With PET-OMAD-S (machine-learned potential), we obtain for the (110) facet of Mo₃W₄ (I4/mmm, no. 139) (11.1 Å thick film) a surface energy per unit area of 3.29 J/m2.
With PBE+D3(BJ), we obtain for the (11-20) facet of gallium nitride (GaN) (R-3m, no. 166) (7.9 Å thick film) (remark: doubtful: it includes the strain energy of another functional's geometry) a surface energy per unit area of 1.91 J/m2.
With r2SCAN, we obtain for the (010) facet of AlAs₂In₂Sb (Imm2, no. 44) (8.7 Å thick film) (remark: doubtful: it includes the strain energy of another functional's geometry) a surface energy per unit area of 0.60 J/m2.
With MACE-MPA-0 (machine-learned potential), we obtain for the (110) facet of rutile hafnium oxide (P4₂/mnm, no. 136) (13.8 Å thick film) a surface energy per unit area of 0.87 J/m2.